{"compound": "CaBiAlO4", "space_group": "C2/m", "method": "DFT-PBEsol", "mean electronic relative permittivity": 3.930, "long-wavelength refractive index (mean over directions)": 1.982}
{"compound": "Ca2CdNSb", "space_group": "P4/mmm", "method": "DFT (r2SCAN)", "formation energy [eV/atom]": -0.86}
{"compound": "V3Cu2", "space_group": "I4/mmm", "method": "HISS", "volume [Å³/atom]": 12.4}
{"compound": "Sc3Cu2Zn3", "space_group": "P-62m", "method": "HSE12s", "volume [Å³/atom]": 17.9}
{"compound": "Sc4Pd3PtBi4", "space_group": "P-43m", "system": "on the lattice of Gd4Pd3PtBi4", "method": "DFT (r2SCAN)", "remark": "without LO-TO splitting", "highest zone-center phonon [cm-1]": 177}
{"compound": "AgCNS", "space_group": "R3m", "method": "DFT (r2SCAN)", "formation energy [eV/atom]": 0.20, "expt.": "AgCNS (C2/c): formation enthalpy = 21 kcal/mol, or 0.228 eV/atom"}
{"compound": "MgLaAgSi2", "space_group": "I-4m2", "method": "DFT-PBEsol", "density of states within about 0.2 eV of the Fermi level [states/eV per atom]": 0.478, "shear modulus (Hill average) [GPa]": 46.29, "Young's modulus (Hill average) [GPa]": 117.5, "elastic constant C11 [GPa]": 147.3, "elastic constant C12 [GPa]": 45.61, "elastic constant C13 [GPa]": 62.12}
{"compound": "LiSnF3", "space_group": "R3m", "method": "DFT (r2SCAN)", "remark": "doubtful: two programs disagree under PBEsol", "lattice constant a [Å]": 5.666, "lattice constant c [Å]": 7.064, "mean distance from the Sn site to its 3 nearest neighbours [Å]": 2.151}
{"compound": "Cd2PbSe2S2", "space_group": "Fmm2", "method": "PET-OMAD-S (machine-learned potential)", "shear modulus (Hill average) [GPa]": 12.18, "Young's modulus (Hill average) [GPa]": 31.58, "Poisson's ratio (Hill average)": 0.296, "longitudinal speed of sound in a polycrystal [km/s]": 2.728, "transverse speed of sound in a polycrystal [km/s]": 1.468, "elastic Debye temperature [K]": 161.8}
{"compound": "SnGe2C", "space_group": "R3m", "method": "BEEF-vdW", "formation energy [eV/atom]": 0.48}
{"compound": "Hf3SSe2Te3", "space_group": "P3m1", "system": "-3% biaxial strain in the (0001) plane", "method": "rVV10", "remark": "doubtful", "energy relative to the unstrained cell [meV/atom]": 17.80}
{"compound": "InAl3As2Sb2", "space_group": "Pm", "method": "DFT (r2SCAN)", "volume [Å³/atom]": 27.3}
{"compound": "Cs2LiSb", "space_group": "F-43m", "method": "vdW-DF-cx", "hole mass (harmonic mean over directions) [m_e]": 0.749}
{"compound": "ringwoodite (magnesium orthosilicate)", "method": "DFT (r2SCAN)", "lattice constant a [Å]": 8.052, "density [g/cm³]": 3.580, "mean distance to the nearest neighbour [Å]": 1.778, "shortest distance from Mg to another atom [Å]": 2.059, "expt.": "a = 8.065 Å (γ, spinel type (ringwoodite), single crystal), density = 3.559 g/cm³ (ringwoodite (γ), single crystal)"}
{"compound": "Zn4Cd2Te5Se", "space_group": "Cm", "method": "BLYP", "remark": "doubtful: it includes the strain energy of another functional's geometry", "energy of mixing from Cd6Te5Se and Zn6Te5Se in the Cm structure [meV/atom]": 11.47}
{"compound": "ZrPd2O6", "space_group": "P-31m", "method": "SevenNet-l3i5 (machine-learned potential)", "bulk modulus [GPa]": 188}